Computed values

SiOC(CH3)(CHC(CH3)(O))* → acac* + Si* on the Mo(321) surface (acac: acetylacetonate) was studied in rev-vdW-DF2 (remark: this method missed its lab check), where its forward barrier E_a,fwd, referenced to the adsorbed reactant equals 0.01 eV.
Pt_Mo in molybdenite (molybdenum(IV) sulfide) (space group P6_3/mmc, no. 194) was studied in r²SCAN+rVV10 with HSE06 band edges (remark: spin-orbit coupling matters here, and is left out; less sure for a partly filled d or f shell; a charge may not be stable), where its (−1/−2) level relative to the valence band maximum equals 1.35 eV and its (−1/−2) level's depth below the conduction band minimum equals 0.12 eV.
a neutral Rb atom interacting with a neutral Sb atom in vacuum (lowest electronic state found, unrestricted calculation) was studied in scalar-relativistic Hartree-Fock (remark: unlike r2SCAN's), where its net number of unpaired electrons at 0.5 Å equals 6 and its net number of unpaired electrons at 0.7 Å equals 2.
the gas-phase reaction Sn(OH)2 → Sn(OH) + OH was studied in ωB97M-V//PBE0-D3(BJ) (remark: not checked against measurements), where its bond strength as the dissociation enthalpy at T = 298 K equals 399.9 kJ mol⁻¹, its reaction free energy at 298 K and 1 bar equals 356 kJ mol⁻¹, its reaction free energy at 500 K and 1 bar equals 327 kJ mol⁻¹ and its reaction free energy at 700 K and 1 bar equals 298 kJ mol⁻¹.
Within scalar-relativistic r²SCAN, an isolated pair of neutral He and Ir atoms (lowest electronic state found, spin-unrestricted) is found to have a net number of unpaired electrons at 1.4 Å of 1, a net number of unpaired electrons at 1.5 Å of 1, a net number of unpaired electrons at 1.8 Å of 3, a net number of unpaired electrons at 2 Å of 3, a net number of unpaired electrons at 2.2 Å of 3 and a net number of unpaired electrons at 2.4 Å of 3.
Within RPBE on rescaled rev-vdW-DF2 geometries, the Mo3Si(110) slab with one Pt atom substituted at the Mo site 2.4 Å below its Si-terminated surface (remark: the same calculation in rev-vdW-DF2 missed its lab check on pure metals) is found to have a substitution energy of Pt for Mo relative to bulk Pt and bulk Mo of 0.66 eV and a segregation energy relative to the equivalent site 4.1 Å below the surface (negative if this site is favored) of -0.41 eV.
A Mg_Si-H_i pair in alpha-quartz silicon(IV) oxide (space group P3_221, no. 154) (spin-polarized, total moment 1 μB at charge state +2 and 0 μB at charge state +1) was studied in HSE06 (remark: it has rearranged away from the named sites; the same atoms are lower as another defect; such energies were too low in their lab check), where its vertical luminescence energy for conduction-band electron capture, initial defect charge +2 equals 5.77 eV and its E_abs for hole photoemission to the valence band from q = +2 (vertical) equals 2.06 eV.
Within HSE06-D3(BJ)//r²SCAN+rVV10, the reaction O-H* + MoCl5 → O-MoCl4* + HCl at a full inhibitor layer of butanethiol (bound by BuSH + OH* → C4H9S* + H2O; 2.7 per nm²) on amorphous TiO2 with 4.1×10¹⁴ OH/cm² (simulation cell cross-section 1.46 nm²) (remark: not checked against measurements; one patch of a glass that a learned potential made; other bonds change too) is found to have a ΔE_r for non-interacting reactants going to non-interacting products of -0.10 eV.
An O atom (neighbours Ga at 1.85 Å (which has 3 O), Zn at 1.93 Å (4 O), In at 2.09 Å (6 O); 3.51 Å from the defect) at an O vacancy (charge +1; the missing O was bonded to 1 In, 1 Ga and 1 Zn; nearest metals Zn at 1.9 Å, Ga at 2.0 Å, In at 2.6 Å, Ga at 2.6 Å and In at 2.9 Å) in amorphous InGaZnO4 was studied in r2SCAN (remark: not checked against measurements; a learned potential made the glass; it may ionize in a larger cell; this form is never the stable one in HSE06), where its isotropic hyperfine interaction constant of the ¹⁷O nucleus equals -24.4 MHz, its principal ¹⁷O HFCC (smallest in magnitude) equals -13.0 MHz, its principal value of A(¹⁷O) with the second-largest magnitude equals -13.4 MHz and its principal ¹⁷O HFCC (largest in magnitude) equals -46.7 MHz.
CH3CNHCH3* → CH3CNHCH2* + H* on Ni/Si-terminated NiSi(111) was studied in optB88-vdW//rev-vdW-DF2 (remark: not checked against measurements), where its reaction energy at infinite separation of the adsorbed species equals 0.03 eV.
the bond scission of adsorbed CH3CH2OH that gives CH3CH2O* and H* on iridium (111) was studied in r²SCAN+rVV10//rev-vdW-DF2 (remark: the same calculation in rev-vdW-DF2 missed its lab check), where its forward barrier E_a,fwd, referenced to the adsorbed reactant equals 0.77 eV and its apparent activation energy relative to the gas-phase reactant equals -0.23 eV.
tetragonal (P42/nmc) Hf0.5Zr0.5O2 (clamped to the polar phase's (001) plane at -2% biaxial strain, in its own lowest orientation, one quasi-random Hf16Zr16O64 cell) was studied in r²SCAN+rVV10 (remark: this method missed its lab check; functionals disagree widely), where its mean static relative permittivity at constant strain equals 57.3, its zero-frequency relative permittivity along the film normal at constant strain, with the tetrad axis parallel to the normal equals 17.3, its lowest principal static κ at fixed strain equals 17.3, its intermediate principal low-frequency dielectric constant at constant strain, ionic plus electronic equals 65.3 and its greatest principal value of the static relative permittivity tensor at zero strain change equals 89.3.
Within r2SCAN, an O atom (bonded to 2 In and 2 Zn; 3.23 Å from the defect) at an O vacancy (charge 0; the missing O was bonded to 3 In and 1 Ga; nearest metals In at 2.0 Å, In at 2.1 Å, In at 2.3 Å, Ga at 2.6 Å and In at 3.5 Å) in amorphous In-Ga-Zn-O (In:Ga:Zn = 5:1:3) (remark: not checked against measurements; a learned potential made the glass; it may ionize in a larger cell; with the core hole its sign may differ) is found to have an initial-state O 1s core-level binding energy shift relative to the O average in the defect-free film of -0.03 eV and an O 1s binding energy shift in the initial-state approximation, relative to the same atom without the defect of 0.16 eV.
interstitial N2 in a-InGaZnO with In:Ga:Zn = 10:1:1 (averaged over sites adjacent to voids, E_F at the CBM, relative to N2 gas) was studied in r2SCAN (remark: a learned potential made the glass; not checked against measurements; without dispersion), where its ΔE_f (charge 0) equals 1.12 eV.
Er incorporated on the C sublattice in 4H-silicon carbide (4H polytype, quasi-cubic (k) C site, charge +3, Er relaxed off the site, like an interstitial beside a vacancy) was studied in PBEsol (remark: from a small supercell, whose images affect the defect strongly; sensitive to a small gap between the defect's levels), where its on-site force constant of Er along the softest direction equals 9.4 eV/Å², its middle eigenvalue of the on-site force-constant matrix of Er equals 15.8 eV/Å² and its on-site force constant of Er along the stiffest direction equals 35.2 eV/Å².
Within rev-vdW-DF2//r²SCAN+rVV10, the etch step (*Si)3SiF + HF(g) + HF(g) → (*Si)2SiF2 + *SiH + HF(g) (HF breaking the Si-Si back bond, with a second HF as the proton's relay) on (111) surface of silicon with one H atop every top-layer Si atom (1.15 nm^2 surface supercell) (remark: not checked against measurements) is found to have a co-adsorption energy of both molecules before reaction (negative if bound) of -0.65 eV, an energy change of reaction, separated reactants to products after desorption of -0.49 eV, an E(adsorbed products) − E(separated reactants) of -0.73 eV and a desorption energy of the gaseous reaction product of 0.24 eV.